Computed values

Within HSE06 on r²SCAN geometries, an O atom (bonded to 1 In, 1 Ga and 1 Zn at 1.82 to 2.13 Å) (the higher in coupling of 2 such) in reduced-density amorphous InGaZnO<sub>4</sub> (ρ = 4.75 g cm⁻³) (defect-free, quenched sample 2) (remark: such values missed their lab check; a learned potential made the glass) is found to have a ¹⁷O quadrupolar coupling constant C_Q of 5.60 MHz.